Calculated properties

Q: What does r²SCAN give for Au<sub>3</sub>Pd<sub>6</sub>Mn (space group Pbam)?
A: The electrons per atom (filled shells, Mn 3d) is 5.4, the band centre from the Fermi level (filled shells, Mn 3d) is -3.23 eV, the electrons per atom (filled shells, Pd 4d) is 9.4, the band centre from the Fermi level (filled shells, Pd 4d) is -2.22 eV, the electrons per atom (filled shells, Au 5d) is 9.7 and the band centre from the Fermi level (filled shells, Au 5d) is -4.17 eV.

Q: What does r2SCAN+rVV10 give for Np<sub>2</sub>Rb<sub>2</sub>S<sub>5</sub> (space group Cmce)?
A: The electrons per atom (filled shells, Rb 4p) is 6.0, the band centre from the Fermi level (filled shells, Rb 4p) is -11.18 eV, the electrons per atom (filled shells, Np 6d) is 2.3, the electrons per atom (filled shells, Np 5f) is 3.9, the band centre from the Fermi level (filled shells, Np 5f) is -1.46 eV and the electrons per atom (filled shells, S 3p) is 4.6.